Q: What does GGA-PBEsol give for Zn randomly substituted for Al in AlNi [Pm$\bar{3}$m] (concentration 12% on the aluminum sublattice, 6.1 per 100 sites overall)?
A: The closest Zn···Zn contact is 2.83 Å, the shortest Zn–Al distance is 2.82 Å, the shortest Zn–Ni distance is 2.47 Å, the closest Al···Al contact is 2.84 Å, the shortest Al–Ni distance is 2.44 Å and the closest Ni···Ni contact is 2.79 Å.